crystal & symmetry & system & method & remark & E$_{vac}$ − E$_F$ [eV] & expt. \\
\hline
InPdCa$_2$ & #123 & (110)-oriented surface, t$_{film}$ = 7.4 Å & r2SCAN+SOC & - & 3.18 & - \\
W$_2$C & - & (11-20) slab, thickness ≈ 10 Å & r2SCAN & - & 3.82 & - \\
BaCu2Sb2 & P4/nmm & (100) surface, 6.9 Å film & PBEsol & - & 3.89 & - \\
Al$_2$Ru & #70 & (010)-oriented surface, t$_{film}$ = 8.0 Å & HSE03 & - & 4.90 & - \\
Cu3Ge & Pm-3m & (311) surface, 4.4 Å film & GAM & - & 4.22 & Cu3Ge (Pmmn): work function = 4.47 eV (epitaxial film on sapphire, average value, Kelvin probe force microscopy) \\
Bi$_2$GaIn & #12 & (110)-oriented surface, t$_{film}$ = 8.5 Å & PBEsol & - & 4.06 & - \\
Au$_2$MgCa & #166 & (11-20)-oriented surface, t$_{film}$ = 4.7 Å & BLYP & - & 2.14 & - \\
Ga$_3$AuSc$_2$ & #156 & (11-20)-oriented surface, t$_{film}$ = 4.3 Å & r2SCAN & - & 4.33 & - \\
MoPt4 & I4/m & (100) surface, 12.4 Å film & HISS & - & 5.31 & - \\
V3C & Pmmn & (100) surface, 4.1 Å film & HSE06 & - & 4.41 & - \\
SnPd$_2$Ca & - & (001) slab, slab thickness of about 11 Å, surface indexed in the ordered cell & N12 & - & 2.61 & - \\
Sn$_6$Fe$_4$Y & #121 & (001)-oriented surface, t$_{film}$ = 14.1 Å & BEEF-vdW & - & 4.58 & - \\
Rh$_6$Ca$_2$B & #225 & (111)-oriented surface, t$_{film}$ = 4.7 Å & PBEsol & - & 3.74 & - \\
Ca2Ir2GaAl & C2/c & (001) surface, 6.2 Å film & PBEsol & - & 3.75 & - \\
AuNb$_8$ & #139 & (100)-oriented surface, t$_{film}$ = 19.3 Å & r2SCAN & - & 3.80 & - \\
SnAg$_5$Se$_6$ & #12 & (010)-oriented surface, t$_{film}$ = 17.3 Å & r2SCAN+SOC & - & 5.09 & - \\
B1 NpTe & - & (110)-oriented surface, t$_{film}$ = 10.8 Å & r2SCAN & - & 3.04 & - \\
LiInSe2 & R-3m & (10-10) surface, 11.2 Å film & r2SCAN & - & 5.50 & - \\
Mn3Sb & - & (111) film, about 9 Å thick, with Fe for the outermost Mn & HSE06 & doubtful & 4.24 & - \\
Ti$_5$S$_4$ & #87 & (110)-oriented surface, t$_{film}$ = 6.6 Å & r2SCAN & - & 3.51 & - \\
IrNbTaTi & #216 & (110)-oriented surface, t$_{film}$ = 6.7 Å & MS-B86bl & - & 4.32 & - \\
Hf5Se4 & I4/m & (110) surface, 7.3 Å film & r2SCAN & - & 3.38 & - \\
Ga$_2$AgSc$_8$ & #12 & (110)-oriented surface, t$_{film}$ = 4.4 Å & PBEsol & - & 3.16 & - \\
GaPd$_2$Sr & #194 & (10-10)-oriented surface, t$_{film}$ = 7.5 Å & HSEsol & - & 3.25 & - \\